DFT results

## Gd2Mo0.5Ti1.5O7 (I41/a), random solid solution
r2SCAN+U results
ΔH_f: -3.44 eV/atom

## Rb2(OH)Br (P21/m), Cl on O's site, in the growth that favours it most
r2SCAN+rVV10 with HSE06 band edges results
formation energy E_f of the defect with charge +1 for a Fermi level at the top of the valence band: 0.22 eV
formation energy E_f of the defect with charge 0 for a Fermi level at the top of the valence band: 3.54 eV
formation energy E_f of the defect with charge -1 for a Fermi level at the top of the valence band: 7.17 eV

## trigonal BaSi4O9 (P321), Al atom occupying a Si lattice site (Al_Si), 1a site at (0, 0, 0)
r2SCAN with HSE06 band edges results
unpaired electron count at charge +1: 0.00
unpaired electron count at charge 0: 1
unpaired electron count at charge -1: 0.00

## cubic Mg6ZrO8 (Fm-3m), electron self-trapping
r2SCAN meta-GGA results
remark: The perfect crystal gains by a distortion that a defect or a carrier set off in another calculation, so it is probably unstable at 0 K, and these numbers are for the undistorted form
polaron self-trapping energy: 0.56 eV
level position below the CBM: 1.79 eV
distortion energy E_dist: 1.23 eV